Calculated properties

Calculations on the reaction Ru(CH2CHCHCH2)(CO)3* → Ru(CH2CHCHCH)(CO)3* + H* on Ru(0001) with harmonic transition-state theory on rev-vdW-DF2 (remark: this method missed its lab check on barriers; a ligand is bound by another atom than usual) yield a log10 of the forward rate constant in s⁻¹ (200 °C) of 11.2, a log10 of the forward rate constant in s⁻¹ (300 °C) of 11.6, a log10 of the forward rate constant in s⁻¹ (400 °C) of 11.8 and a log10 of the backward rate constant in s⁻¹ (300 °C, per site at unit coverages) of 7.7.
With harmonic transition-state theory on RPBE//rev-vdW-DF2, we obtain for the dissociation of Mo(NH)I* into MoI* and NH* on Mo/N-terminated β-Mo2N(001) (remark: the program warned about an electronic state; a lower path, on which other bonds change too, may exist) a log10 of the forward rate constant in s⁻¹ (200 °C) of -4.0, a log10 of the forward rate constant in s⁻¹ (300 °C) of -1.1 and a log10 of the forward rate constant in s⁻¹ (400 °C) of 0.9.
Calculations on the splitting of adsorbed Al(CH3CH(CH2)CH3)2Cl into surface-bound Al(CH3CH(CH2)CH3)2 and one chlorine adatom on the aluminum-terminated (10-11) face of Ni2Al3 with harmonic transition-state theory on optB88-vdW//rev-vdW-DF2 (remark: the same calculation in rev-vdW-DF2 missed its lab check on barriers) yield a log10 of the forward rate constant in s⁻¹ (200 °C) of 8.8, a log10 of the forward rate constant in s⁻¹ (300 °C) of 9.4, a log10 of the forward rate constant in s⁻¹ (400 °C) of 9.9, a log10 of the backward rate constant in s⁻¹ (300 °C, per site at unit coverages) of 8.6 and a log10 of the reaction probability per collision from the gas (300 °C) of 0.0.
With harmonic transition-state theory on r2SCAN+rVV10//rev-vdW-DF2, we obtain for the reaction SiCl4* → SiCl3* + Cl* on Si-terminated CoSi2(111) precovered with 3.4 (Cp) per nm² (surface cell area 1.49 nm²) (remark: the same calculation in rev-vdW-DF2 missed its lab check on clean surfaces' barriers; the barrier may be too high, as the path starts above the reactants' lowest state; the surface itself rearranges; the layer rearranges into a higher form than its reference, and a lower one may exist; the search may have missed a lower arrangement of the layer; the barrier may be too low, as DFT didn't follow the whole path; may be too fast, as any rise to the separated fragments isn't counted) a log10 of the forward rate constant in s⁻¹ (200 °C) of -6.7, a log10 of the forward rate constant in s⁻¹ (300 °C) of -3.2, a log10 of the forward rate constant in s⁻¹ (400 °C) of -0.7 and a log10 of the reaction probability per collision from the gas (300 °C, if the layer doesn't block it) of -15.2.
With harmonic transition-state theory on rev-vdW-DF2, we obtain for the surface reaction SiI2CH3* → CH3* + SiI2* on the Si termination of HfSi(210) indexed with b < c < a (remark: this method missed its lab check on barriers; only an estimate, as no saddle converged) a log10 of the forward rate constant in s⁻¹ (200 °C) of -6.7, a log10 of the forward rate constant in s⁻¹ (300 °C) of -3.2, a log10 of the forward rate constant in s⁻¹ (400 °C) of -0.7 and a log10 of the backward rate constant in s⁻¹ (300 °C, per site at unit coverages) of 2.6.
With harmonic transition-state theory on r2SCAN+rVV10//rev-vdW-DF2, we obtain for the reaction Ni(CH2CHCH2)(Cp)* → Ni(CH2CHCH)(Cp)* + H* on Ni/Si-terminated NiSi(010) (axes b < a < c) (remark: the same calculation in rev-vdW-DF2 missed its lab check on barriers) a log10 of the forward rate constant in s⁻¹ (200 °C) of 4.5, a log10 of the forward rate constant in s⁻¹ (300 °C) of 6.1, a log10 of the forward rate constant in s⁻¹ (400 °C) of 7.2 and a log10 of the reaction probability per collision from the gas (300 °C) of 0.0.
With harmonic transition-state theory on RPBE//rev-vdW-DF2, we obtain for the reaction NH3* + I* → NH2* + HI* on Si/Ti-terminated Ti5Si3(0001) (remark: the program warned about an electronic state; the saddle has no imaginary mode on a rigid slab; the barrier may be too low, as DFT didn't follow the whole path; a much lower path may exist) a log10 of the forward rate constant in s⁻¹ (200 °C, per site at unit coverages) of -11.5, a log10 of the forward rate constant in s⁻¹ (300 °C, per site at unit coverages) of -7.3, a log10 of the forward rate constant in s⁻¹ (400 °C, per site at unit coverages) of -4.4 and a log10 of the backward rate constant in s⁻¹ (300 °C, per site at unit coverages) of 8.4.
Calculations on the reaction Ti(N(CH3)2)2Cl2* + H* → Ti(N(CH3)2)2Cl* + HCl* on Si-terminated C54-TiSi2(111) precovered with 13.9 H per nm² (1.36 nm² cell) with harmonic transition-state theory on RPBE//rev-vdW-DF2 (remark: the surface itself rearranges; the barrier may be too high, as the path starts above the reactants' lowest state; the layer rearranges into a higher form than its reference, and a lower one may exist; may include a further rebuilding of the surface; may be too fast, as any rise to the separated fragments isn't counted) yield a log10 of the forward rate constant in s⁻¹ (200 °C, per site at unit coverages) of -11.8, a log10 of the forward rate constant in s⁻¹ (300 °C, per site at unit coverages) of -7.4 and a log10 of the forward rate constant in s⁻¹ (400 °C, per site at unit coverages) of -4.3.